## intermetallic CaMgY2Au4 (R-3m, no. 166)
M06-SX results
density of states N(E) averaged over approximately EF ± 0.4 eV: 0.405 states/eV per atom

## hafnium zirconium niobium nitride (HfZr4NbN6) (P3m1, no. 156)
DFT (r2SCAN) results
density of states N(E) averaged over approximately EF ± 0.4 eV: 0.332 states/eV per atom

## Cu2MnGeSe4 (I-42m), Co substituting for Cu, 1 in 8
DFT (PBEsol) results
density of states N(E) averaged over approximately EF ± 0.4 eV: 0.358 states/eV per atom
degree of spin polarisation around EF: -15.34 %
net spin magnetisation per cell: 20.24 μB
maximum spin magnetic moment on a single atom: 3.983 μB

## Ag2CuSbSe4 (I-42m), Mg substituting for Ag, 1 in 8
r2SCAN+D4+SOC results
density of states N(E) averaged over approximately EF ± 0.4 eV: 0.282 states/eV per atom